Task: estimate the TASK result for zinc on the hafnium site near the interface of a-HfO2 on a-InGa3Zn2O8 (distance to interface 2 = 2.5 Å, in a-HfO2, O coordination number 6) (remark: one site in one model; the glass itself may hold the carrier; includes a wider rearrangement of the stack; involves a charge at which the stack's own anions bond to each other; not converged with the cell's size; the same calculation in HSE06 missed its lab check).
Answer: ε(+2/0) − E_VBM, a-InGa3Zn2O8 0.28 eV and ε(0/-2) − E_VBM, a-InGa3Zn2O8 0.79 eV